Calculated properties

At the HSE06+SOC level, SrLaAgTe2S [Cmcm] shows a ratio of a-axis electrical conductivity to relaxation time at 900 K without doping of 0.0017 ×10¹⁸ per Ω m s, a σb/τ (undoped, 900 K) of 0.00095 ×10¹⁸ per Ω m s and an undoped conductivity σ along lattice vector c divided by scattering time τ at 900 K of 0.00040 ×10¹⁸ per Ω m s. At the HSE06+SOC level, AgMg₂InTe₄ [I4̄2m, tetragonal] shows an intrinsic σ/τ at 900 K of 5.9e-05 ×10¹⁸ per Ω m s. According to HSE06+SOC, LuBiO₂ [R3̄m, rhombohedral] has a ratio of a-axis electrical conductivity to relaxation time at 300 K without doping of 860 ×10¹⁸ per Ω m s, a ratio of a-axis electrical conductivity to relaxation time at 600 K without doping of 880 ×10¹⁸ per Ω m s, a ratio of a-axis electrical conductivity to relaxation time at 900 K without doping of 870 ×10¹⁸ per Ω m s, an undoped conductivity σ along lattice vector c divided by scattering time τ at 300 K of 0.58 ×10¹⁸ per Ω m s, an undoped conductivity σ along lattice vector c divided by scattering time τ at 600 K of 1.0 ×10¹⁸ per Ω m s and an undoped conductivity σ along lattice vector c divided by scattering time τ at 900 K of 1.9 ×10¹⁸ per Ω m s. According to HSE06+SOC, ScCuSi [P6̄2m, hexagonal] has an intrinsic σ/τ at 300 K of 100 ×10¹⁸ per Ω m s, an intrinsic σ/τ at 600 K of 100 ×10¹⁸ per Ω m s and an intrinsic σ/τ at 900 K of 100 ×10¹⁸ per Ω m s.